crystal, system, theory, remark, result
amorphous In-Ga-O with In:Ga = 1:5, "O atom (bonded to 3 Ga; 3.29 Å from the defect) at an O vacancy (charge +2; the missing O was bonded to 3 Ga; nearest metals Ga at 1.9 Å, Ga at 2.2 Å, Ga at 2.8 Å, Ga at 3.0 Å and Ga at 3.3 Å)", HSE06 on r2SCAN geometries, such values missed their lab check; a learned potential made the glass; includes a lasting rearrangement of the glass, ¹⁷O NMR quadrupolar coupling parameter C_Q 5.87 MHz
a-InGaZnO (In:Ga:Zn = 5:1:3), "O atom (bonded to 3 In and 1 Zn; 2.83 Å from the defect) at interstitial H (charge -1; as H on metal; nearest metals In at 2.0 Å, In at 2.0 Å, Zn at 2.6 Å, Zn at 3.0 Å and Ga at 3.2 Å)", LAK on r2SCAN geometries, such values missed their lab check; a learned potential made the glass; usually not the lowest form at this charge, ¹⁷O NMR quadrupolar coupling parameter C_Q -1.52 MHz
amorphous Ga-Zn-O with Ga:Zn = 1:5, "O atom (bonded to 4 Zn at 1.92 to 2.12 Å), defect-free, quenched sample 3", DFT-r2SCAN, such values missed their lab check; a learned potential made the glass, ¹⁷O NMR quadrupolar coupling parameter C_Q 3.62 MHz; EFG asymmetry parameter η 0.87
amorphous In-Ga-O with In:Ga = 3:1, "O atom (bonded to 3 In and 1 Ga; 3.01 Å from the defect) at an O vacancy (charge 0; the missing O was bonded to 2 In and 2 Ga; nearest metals Ga at 1.7 Å, In at 2.3 Å, Ga at 2.4 Å, In at 2.5 Å and Ga at 3.5 Å)", HSE06 on r2SCAN geometries, such values missed their lab check; a learned potential made the glass; the structure isn't a minimum in HSE06; it may ionize in a larger cell, ¹⁷O NMR quadrupolar coupling parameter C_Q -4.01 MHz
a-InGaZnO (In:Ga:Zn = 2:1:2), "O atom (bonded to 2 In, 1 Ga and 1 Zn at 1.91 to 2.30 Å), defect-free, quenched sample 7", HSE06 on r2SCAN geometries, such values missed their lab check; a learned potential made the glass, ¹⁷O NMR quadrupolar coupling parameter C_Q 2.97 MHz
amorphous In-Ga-Zn oxide (In:Ga:Zn = 1:3:2), "O atom (bonded to 2 Ga and 2 Zn; 2.72 Å from the defect) at an O vacancy (charge +2; the missing O was bonded to 3 Ga and 1 Zn; nearest metals Ga at 2.1 Å, Ga at 2.3 Å, Ga at 2.3 Å, Zn at 2.4 Å and Ga at 3.0 Å)", DFT-r2SCAN, such values missed their lab check; a learned potential made the glass, ¹⁷O NMR quadrupolar coupling parameter C_Q 2.72 MHz; EFG asymmetry parameter η 0.87
a-InGaZnO (In:Ga:Zn = 2:3:1), "O atom (bonded to 2 In, 1 Ga and 1 Zn; 3.02 Å from the defect) at interstitial H (charge -1; as a hydroxyl; nearest metals Ga at 2.5 Å, In at 2.7 Å, Ga at 2.9 Å, In at 2.9 Å and Ga at 3.1 Å)", LAK on r2SCAN geometries, "such values missed their lab check; a learned potential made the glass; metals trap two of the electrons, and in HSE06 such forms are almost never as stable as charge +1", ¹⁷O NMR quadrupolar coupling parameter C_Q -1.12 MHz
amorphous Ga-Zn-O with Ga:Zn = 2:1, "O atom (bonded to 3 Ga and 1 Zn; 3.27 Å from the defect) at an O vacancy with one H 2.0 Å away (charge -1; as H on metal; the missing O was bonded to 2 Ga and 2 Zn; the metals nearest to the vacant site are Ga at 1.5 Å, Zn at 1.6 Å, Ga at 2.0 Å, Zn at 2.7 Å and Zn at 2.8 Å)", LAK on r2SCAN geometries, such values missed their lab check; a learned potential made the glass; metals trap two of the electrons, ¹⁷O NMR quadrupolar coupling parameter C_Q -1.46 MHz
a-InGaZnO (In:Ga:Zn = 2:1:3), "O atom (bonded to 3 Zn; to 4 Zn without the defect; 1.66 Å from the defect) at interstitial H (charge -1; as a hydroxyl; nearest metals Zn at 2.3 Å, Zn at 2.3 Å, Zn at 2.5 Å, Zn at 2.6 Å and Zn at 2.8 Å)", LAK on r2SCAN geometries, "such values missed their lab check; a learned potential made the glass; metals trap two of the electrons, and in HSE06 such forms are almost never as stable as charge +1; includes a lasting rearrangement of the glass", ¹⁷O NMR quadrupolar coupling parameter C_Q 3.45 MHz
amorphous In-Zn oxide (In:Zn = 5:1), "O atom (bonded to 3 In at 2.09 to 2.19 Å) (the higher in coupling of 2 such), defect-free, quenched sample 7", DFT-r2SCAN, such values missed their lab check; a learned potential made the glass, ¹⁷O NMR quadrupolar coupling parameter C_Q 3.73 MHz; EFG asymmetry parameter η 0.36
amorphous In-Ga-O with In:Ga = 1:2, "O atom (neighbours Ga at 1.88 Å (which has 4 O), Ga at 1.96 Å (6 O), Ga at 2.12 Å (4 O), In at 2.24 Å (6 O); 2.52 Å from the defect) at an O vacancy holding two H (charge 0; as two H on metals; the missing O was bonded to 3 Ga; nearest metals Ga at 1.9 Å, Ga at 2.3 Å, Ga at 2.4 Å, Ga at 2.9 Å and Ga at 3.0 Å)", DFT-r2SCAN, "such values missed their lab check; a learned potential made the glass; the sign means little, as η is near 1", ¹⁷O NMR quadrupolar coupling parameter C_Q -2.37 MHz; EFG asymmetry parameter η 0.94
a-InGaZnO4, "O atom (neighbours Ga at 1.77 Å (which has 4 O), Ga at 1.82 Å (4 O); 3.6 Å from the defect) at an O vacancy with one H 2.1 Å away (charge -1; as H on metal; the missing O was bonded to 1 Ga and 2 Zn; the metals nearest to the vacant site are Zn at 1.4 Å, Ga at 1.6 Å, Zn at 2.8 Å, Zn at 3.4 Å and Zn at 3.6 Å)", LAK on r2SCAN geometries, "such values missed their lab check; a learned potential made the glass; metals trap two of the electrons, and in HSE06 such forms are almost never as stable as charge +1; the sign means little, as η is near 1", ¹⁷O NMR quadrupolar coupling parameter C_Q -4.41 MHz; EFG asymmetry parameter η 0.88